Crystal; Space group; Case; Functional; Calculated E_gap [eV]
ZrVB4; P6/mmm; on the lattice of TaVB4; HSE06 hybrid DFT; 0.00